{"compound": "CdI₂-structured CaCl₂ homobilayer in antiparallel AbC AcB stacking", "system": "sites labeled bottom to top, uppercase for anions and lowercase for cations", "method": "r²SCAN+rVV10", "remark": "not checked against measurements", "E_VBM relative to the top-surface vacuum level, at k = Γ + 0.19(K − Γ) [eV]": -8.449, "share of the VBM partial charge density in layer 1 from the bottom [%]": 43, "share of the VBM partial charge density in layer 2 from the bottom [%]": 57, "conduction band edge at M with respect to the vacuum level above the slab [eV]": -2.352, "proportion of the conduction-band-edge state localised in layer 1 from the bottom [%]": 75, "proportion of the conduction-band-edge state localised in layer 2 from the bottom [%]": 25}
{"compound": "2H-MoS₂", "space_group": "P6₃/mmc, hexagonal", "system": "complex of H in an interstitial position and a Ti dopant on a Mo site, 2H, expt. lattice, -1 charge state", "method": "DFT-r2SCAN", "remark": "such values missed their lab check, which had only other elements", "initial-state chemical shift of the sulfur 2p binding energy, referenced to the perfect lattice, for the atom with the higher value of 2 distinct kinds lying 3.9 Å from the centre of the defect [eV]": -0.31, "initial-state S 2p core-level binding-energy shift relative to the perfect crystal, averaged over 2 atoms 4.0 Å from the defect center [eV]": -0.05, "initial-state Mo 3d core-level binding-energy shift relative to the perfect crystal, averaged over 2 atoms 4.3 Å from the defect center [eV]": -0.61}
{"compound": "the third transition state in the aqueous cleavage of the Si-N bond of Si(NHSiH3)(NH2)2-NHSiH3 (a cluster model of silicon nitride) by water (helped by NH3)", "system": "3 further explicit waters, etchant at 1 mol/L, associative path; at this point: 2 H transfers", "method": "ωB97M-V/SMD//B3LYP-D4", "WBI of the Si–N bond to the leaving group": 0.50, "q_IAO(central Si) [e]": 1.72, "intrinsic atomic orbital (IAO) charge of the departing nitrogen [e]": -1.03}
{"compound": "S transport along the coincidence interface of Mo(110) with TiN(111), Ti-terminated", "system": "14:13 surface unit cells, twist angle 0.8°, in-plane strain in TiN of 0.2% and -2.7%", "method": "DFT-r2SCAN", "remark": "this method missed its lab check; an idealized interface", "activation energy for diffusion along [-111] (including any defect formation energy) [eV]": 2.45, "activation energy for diffusion along [1-12] (including any defect formation energy) [eV]": 2.45, "minimum activation energy over directions, referenced to bulk diffusion [eV]": -0.44, "ΔQ + E_seg for the direction of lowest activation energy, with ΔQ = Qgb − Q_bulk [eV]": -1.91}